crystal; space group; system; method; result
TiCl3; R-3; at 3 GPa; r²SCAN; "density of states N(E) averaged over approximately EF ± 0.2 eV 0.679 states/eV per atom; spin polarization near the Fermi level 100 %; highest spin moment of any atom 0.825 μ_B"
Zr5In; P-62m; -; optB86b-vdW; density of states N(E) averaged over approximately EF ± 0.2 eV 0.854 states/eV per atom
SnGe5Si2; Cmm2; +4.5% biaxial strain in the (001) plane; vdW-DF2; "density of states N(E) averaged over approximately EF ± 0.2 eV 0.091 states/eV per atom; energy difference ΔE with respect to the unstrained lattice 26.16 meV atom⁻¹; average in-plane normal stress (+ tensile, − compressive) 3.323 GPa"
TaVGa; Imma; -1% biaxial strain in the (100) plane; GGA-PBEsol; "density of states N(E) averaged over approximately EF ± 0.2 eV 0.719 states/eV per atom; energy difference ΔE with respect to the unstrained lattice 3.230 meV atom⁻¹; average in-plane normal stress (+ tensile, − compressive) -3.470 GPa"